Computed values

[DFT (PBEsol)] calcium-doped HfO2, monoclinic P21/c polymorph, 3.12% cation-site substitution, 1.56% of O sites vacant as compensation, in-plane lattice fixed to the polar phase's (111) plane at +2% biaxial strain, most stable orientation of this phase, one Hf31CaO63 special quasirandom structure (remark: not checked against measurements): smallest of the three pseudocubic lattice parameters = 4.938 angstrom, pseudocubic lattice parameter b_pc, with a_pc ≤ b_pc ≤ c_pc = 5.105 angstrom, max(a_pc, b_pc, c_pc) = 5.307 angstrom
[r2SCAN meta-GGA] a-In-Ga-O (cation ratio In:Ga = 1:1), In atom (bonded to 5 O; 2.99 Å from the defect) at interstitial H (charge +1; as a hydroxyl; nearest metals Ga at 2.5 Å, Ga at 2.6 Å, In at 2.7 Å, In at 3.0 Å and In at 3.0 Å) (remark: such values missed their lab check, which had only other elements; a learned potential made the glass): indium-115 quadrupolar coupling C_Q = -113 MHz, EFG tensor asymmetry = 0.89
[r2SCAN meta-GGA] InGaZnO4 (amorphous), Zn atom (bonded to 4 O; 3.22 Å from the defect) at interstitial H (charge -1; as H on metal; nearest metals Zn at 1.6 Å, Zn at 1.8 Å, In at 2.7 Å, In at 2.7 Å and Zn at 3.2 Å) (remark: not checked against measurements; a learned potential made the glass; usually not the lowest form at this charge; includes a lasting rearrangement of the glass; without the cell's charged background, about 0.2 eV higher per unit of positive charge; with the core hole its sign may differ): Zn 1s binding energy shift without final-state effects, relative to the Zn average in the defect-free film = -0.15 eV, change in the atom's initial-state Zn 1s binding energy on introducing the defect = -0.27 eV
[harmonic transition-state theory on r²SCAN+rVV10//rev-vdW-DF2] loss of one Cl atom from adsorbed SiCl2I to the surface, forming SiClI* and Cl*, on Si-terminated Mo3Si(110) (remark: the same calculation in rev-vdW-DF2 missed its lab check on barriers): log10(k_1/s⁻¹), forward step, T = 200 °C = 8.5, log10(k_1/s⁻¹), forward step, T = 300 °C = 9.3, log10(k_1/s⁻¹), forward step, T = 400 °C = 9.8, log10 of the reverse reaction rate per site in s⁻¹ at unit coverages and 300 °C = 10.1
[transition-state theory on HSE06-D3(BJ)//r²SCAN+rVV10] non-crystalline Si3N4 with 4.3 surface NH2 and 4.3 surface NH per square nanometer, reaction [C5H7O2]* + RuO4 → [C5H7O2]O2RuO2* at a full inhibitor layer of acetylacetone (enol) (bound by Hacac + NH2* → C5H7O2* + NH3; 3.4 per nm²), surface cell area 1.16 nm², p = 10 Pa (remark: not checked against measurements; its edge-sharing tetrahedra may be unusually reactive; one patch of a glass that a learned potential made; the product can fall back, so it assumes a further step that takes 1 s; the slab has a lower form; with estimated vibrations): log10(net TOF / s⁻¹) at 150 °C, without competing reactions = 2.6, log10(net TOF / s⁻¹) at 250 °C, without competing reactions = 2.2, log10(net TOF / s⁻¹) at 350 °C, without competing reactions = 1.9
[ωB97M-V//ωB97X-D3(BJ)] gaseous MoO(acac), name: (acetylacetonato)oxomolybdenum (remark: not checked against measurements; a ground state's spin is unsure): IP_vert = 6.55 eV, IP_ad = 6.46 eV
[transition-state theory on CCSD(T)//PBE0-D3(BJ)] gas-phase reaction SnEt4 + H2S → SnEt3(SH) + C2H6 (remark: not checked against measurements; the barrier from the reactants' complex may be much higher): log10(k′/s⁻¹), with k′ the pseudo-first-order rate constant at 100 Pa co-reactant and 200 °C = -13.6, log10(k′/s⁻¹), with k′ the pseudo-first-order rate constant at 100 Pa co-reactant and 300 °C = -10.7, log10(k′/s⁻¹), with k′ the pseudo-first-order rate constant at 100 Pa co-reactant and 400 °C = -8.7
[PBE0-D3(BJ)] gas-phase reaction RhCl(CO)2 + SiH4 → RhH(CO)2 + SiH3Cl (remark: not checked against measurements): ΔH(298 K) of reaction = 5.2 kJ mol⁻¹, entropy change of the reaction at 298 K and 1 bar = 20 J/(mol K)
[r²SCAN+rVV10] organosilica glass (SiCOH) with equimolar CH3 and Si (model composition Si22C22O33H66), reaction Si-O + NH3 → Si-NH2 + H-O of one molecule with one Si-O bond, averaged over 3 representative bonds (remark: this method missed its lab check on reaction energies; the glass is a bond-switching model): product-state energy with the free molecule plus empty glass as the zero of energy (negative = more stable) = 0.48 eV
[HSE06 + Boltzmann transport with a constant relaxation time] CaPtCd (Pnma), r²SCAN geometry, b < a < c setting (remark: the same calculation in r2SCAN missed its lab check on Hall coefficients for a constant mean free path): ordinary low-field Hall coefficient R_H for B ∥ a at 295 K (negative for electrons) = 0.828 ×10⁻¹⁰ m³/C, ordinary Hall coefficient for B ∥ b and ω_cτ ≪ 1 at 295 K (R_H < 0 for electrons) = -1.53 ×10⁻¹⁰ m³/C, low-field ordinary R_H (295 K, H ∥ c) = -0.189 ×10⁻¹⁰ m³/C, ordinary ⟨R_H⟩ (295 K, B → 0, orientation average) = -0.296 ×10⁻¹⁰ m³/C
[transition-state theory on optB88-vdW//r²SCAN+rVV10] clean copper (111) surface, reaction Ru(EtCp)2 → Ru(EtCp)* + EtCp* (Ru(EtCp)2 = bis(ethylcyclopentadienyl)ruthenium) at a full inhibitor layer of 1-octanethiol (bound by OctSH → C8H17S* + ½ H2; 6.1 per nm²), surface cell area 1.48 nm², p = 10 Pa (remark: not checked against measurements; from a constrained structure, not a true saddle; the final products' energy is unknown; the inhibitors move aside, over an unknown barrier; with estimated vibrations): log10(net TOF / s⁻¹) at 150 °C, without competing reactions = -147.0, log10(net TOF / s⁻¹) at 250 °C, without competing reactions = -119.0, log10(net TOF / s⁻¹) at 350 °C, without competing reactions = -99.9
[ωB97M-V//ωB97X-D3(BJ)] the gas-phase dissociation TiF(OH)2⁻ → Ti(OH)2 + F⁻ (remark: not checked against measurements): dissociation energy D_0 = 3.41 eV
[DFT (PBEsol)] rutile-type TiO2 with 1 Al on the Ti sublattice and 1 F on the O sublattice per 8-formula-unit cell, lowest-energy arrangement considered, (101) film with in-plane lattice parameters fixed to those of MoO2, SG P1, axes as in ideal rutile (remark: the same calculation in PBEsol on the r2SCAN+rVV10 structure missed its lab check; for one orientation of the dopants): high-frequency dielectric constant along a = 5.54, optical dielectric constant along the b axis = 5.77, optical permittivity ε_∞ along c = 7.08
[r²SCAN+rVV10] a bilayer of WSSe (S-W-Se from the bottom) on MoSe2 midway between AbA BcB and AbA CaC stacking, sites lettered from the bottom, anions in capitals, strained to a common lattice (remark: not checked against measurements): total energy relative to the AbA BcB configuration = 17.24 meV per unit cell, interlayer distance between facing atomic planes = 3.293 angstrom, potential step ΔV (upper minus lower vacuum) = 668.8 mV
[CCSD(T)//ωB97X-D3(BJ)] the gas-phase dissociative ionization e⁻ + C5Me5 → C10H14 (SMILES C=C1C(C)=C(C)C(C)=C1C) + H⁺ + 2 e⁻, parent molecule: pentamethylcyclopentadienyl radical (remark: not checked against measurements): thermochemical threshold at 0 K = 15.67 eV
[a collision-limit estimate on r²SCAN-D4//PBE0-D3(BJ)] gas-phase reaction AlMe → Al + Me (remark: not checked against measurements): log10 of an upper bound on the high-pressure rate constant in s⁻¹ at 200 °C = -14.4, log10 of an upper bound on the high-pressure rate constant in s⁻¹ at 300 °C = -9.0, log10 of an upper bound on the high-pressure rate constant in s⁻¹ at 400 °C = -5.3